compound & space group & theory & remark & energy of mixing from AgAu3Hg4S4 and AgAu3Hg4Se4 in the P-1 structure [meV/atom] \\
\hline
AgAu$_3$Hg$_4$SeS$_3$ & P1 & HSE06 & doubtful: it includes the strain energy of another functional's geometry & 1.054 \\
AgAu$_3$Hg$_4$Se$_3$S & P1 & SOGGA & doubtful: it includes the strain energy of another functional's geometry & 2.265 \\